Computed values

compound, symmetry, case, theory, remark, result, experiment
Ti3V2N5, R-3m, at 15 GPa, DFT (PBEsol), -, calculated band-gap energy 0.00 eV, -
Ba2OI2, Cmmm, -, DFT (PBE), -, crystallographic density Dx 4.951 g/cm3; avg. NN distance rNN 3.075 Å; a-axis lattice constant 6.194 Å; cell length b 15.10 Å; c lattice constant 3.905 Å; average distance from the I site to its 12 nearest neighbors 3.865 Å, -
ordered Ge0.5Si0.5O2, I41md, +1% uniaxial strain along [110], HSE06@PBE, -, calculated band-gap energy 4.97 eV, -
BaZnCO3F2, P63/m, -1.5% biaxial strain in the (10-10) plane, DFT (PBEsol), -, electron band mass 0.54 mₑ, -
cubic ReO3, -, "+2% uniaxial strain along [001], other dimensions held", DFT (PBE), doubtful, density of states within about 0.2 eV of the Fermi energy 0.231 states/eV per atom, -
ordered RuGe0.25Si0.75, R3, -, BLYP, -, atomic volume 14.7 Å^3/atom, -
Fe3Li, Pm-3m, -, DFT-LDA, -, single-crystal elastic constant C12 162.7 GPa; single-crystal elastic constant C44 127.3 GPa; largest local magnetic moment (spin contribution) 1.731 μ_B; Poisson's ratio (Voigt–Reuss–Hill average) 0.342, -
NaAgTa2O6, R3, at 2 GPa, HSE06@PBE, -, calculated minimum vertical band gap 3.993 eV, -
ordered Ga0.5Al0.5N, Cm, Cm order with 56% unlike pairs, DFT (PBEsol), -, crystallographic density Dx 4.745 g/cm3; avg. NN distance rNN 1.905 Å; a-axis lattice constant 11.55 Å; cell length b 3.147 Å; c lattice constant 7.457 Å; lattice parameter β (conventional cell) 105.0 °, -
α-Ge, -, at 1.5 GPa, DFT-LDA, -, Poisson's ratio (Voigt–Reuss–Hill average) 0.234; polycrystalline longitudinal sound velocity 5.213 km/s; aggregate shear-wave velocity VS 3.072 km/s; elastic Debye temperature θD 362.3 K, "Ge (Fd-3m) at ambient pressure: longitudinal speed of sound 5400 m/s (low frequency), transverse speed of sound 3.1 km/s (293 K), Debye temperature 375 K (single crystal, from elastic constants, measured elastic constants); Ge (diamond cubic, Fd-3m) at ambient pressure: Poisson's ratio 0.278 (125 to 375 K)"
Mg5Cd2O7, I4/mmm, -, DFT (PBE), -, heat of formation -2.13 eV/atom, -
ThCo3, R-3m, +1% biaxial strain in the (0001) plane, r2SCAN meta-GGA, -, net magnetic moment μ 0.70 μB/atom, -
ordered Mg0.25Zn0.75O, I-42m, -, SevenNet-l3i5 (machine-learned potential), -, atomic volume 12.4 Å^3/atom, -
ordered In0.5Ga0.5As, Pm, -, r2SCAN meta-GGA, -, calculated minimum vertical band gap 0.274 eV, "In0.5Ga0.5As (alloy, F-43m): band gap 0.75 eV"
TiRuCoNi, F-43m, -, PET-OMat-S (machine-learned potential), -, lowest q = 0 optical phonon frequency ν_opt (minus sign if imaginary) 161.7 1/cm, -
lithium formate monohydrate (LiCH3O3), -, -, PBE+D3(BJ), -, calculated band-gap energy 5.25 eV, -